Computed values

According to DFT (r2SCAN), Ti2Ni8IrPtAl4 (P4/mmm) (partner: Cu(001)) has a r²SCAN adhesion energy per unit area on copper (001) of 4.20 J m-2 and a r2SCAN wetting ratio with Cu(001) of 1.20.
At the DFT (r2SCAN) level, tetragonal Co2YB2 (I4/mmm, tetragonal) (partner: Cu(001)) shows a r²SCAN adhesion energy per unit area on copper (001) of 3.07 J m-2 and a r2SCAN wetting ratio with Cu(001) of 0.88.
At the DFT (r2SCAN) level, T2-Ta5SiB2 (partner: Cu(001)) shows a r²SCAN adhesion energy per unit area on copper (001) of 3.56 J m-2.
According to DFT (r2SCAN), tetragonal Be3Ir4Si (I4/mmm, tetragonal) (partner: Cu(001)) has a r²SCAN adhesion energy per unit area on copper (001) of 2.87 J m-2, a r2SCAN wetting ratio with Cu(001) of 0.82 and a specific interfacial energy in contact with copper (001) using the r2SCAN functional of 1.54 J m-2.
At the DFT (r2SCAN) level, trigonal Zr2KN3 (P-3m1, trigonal) (partner: Cu(001)) shows a r²SCAN adhesion energy per unit area on copper (001) of 0.54 J m-2, a r2SCAN wetting ratio with Cu(001) of 0.15 and a specific interfacial energy in contact with copper (001) using the r2SCAN functional of 2.03 J m-2.
According to DFT (r2SCAN), Sc5Ti6B10C6 (P-3m1) (partner: Cu(001)) has a r²SCAN adhesion energy per unit area on copper (001) of 4.17 J m-2.
According to DFT (r2SCAN), monoclinic Zr4Sc5N10 (C2/m, monoclinic) has a r²SCAN adhesion energy per unit area on copper (001) of 1.17 J m-2, a specific interfacial energy in contact with copper (001) using the r2SCAN functional of 1.89 J m-2 and a r2SCAN wetting ratio with Cu(001) of 0.33.